Calculated properties

As measured, PtSi (B31, Pnma) has a band gap of 0 eV (a metal, no gap). When monoclinic PtSi in C2/m is calculated with r2SCAN meta-GGA, the theoretical bandgap energy is 0.00 eV. When trigonal ZrSn2S4Se2 in P3m1 (+3% uniaxial strain along [11-20]) is calculated with DD-RSH-CAM, the theoretical direct band gap is 2.079 eV.